First-principles data

3C-SiC (F-43m) by DFT-PBE → E_form -0.27 eV per atom [experimental value: formation enthalpy = -65.3 kJ/mol, or -0.338 eV/atom (β, cubic, 298 K)]